DFT results

| crystal | theory | remark | barrier to pass through the sheet from its deepest site [eV] |
|---|---|---|---|
| single Ta atom on freestanding 1H-MoSe2 monolayer with two adjacent Se column vacancies (four Se atoms missing) | HSE06+rVV10 on r²SCAN+rVV10 geometries | not checked against measurements; leaving the opening costs more; at its deepest site the atom has taken the place of one Mo, which it pushed off | 0.89 |
| single Hf atom on bicrystalline freestanding monolayer h-BN, 21.8° tilt boundary, 5-7 ring structure with N-N bonds | rev-vdW-DF2 on r²SCAN+rVV10 geometries | not checked against measurements; the highest hop lies on one face, not in the crossing; assumes that the spin changes freely | 4.13 |